With r2SCAN+rVV10, we obtain for the etch step (*O)3Si(OH) + HF(g) + HF(g) → (*O)2SiF(OH) + *OH + HF(g) (HF breaking the Si-O back bond, with a second HF as the proton's relay) on silanol-terminated alpha-cristobalite SiO2 (101) surface, 4.9 OH nm⁻², all single silanols (1.63 nm² surface cell) a lower bound on the transition state's imaginary frequency of 299 cm-1.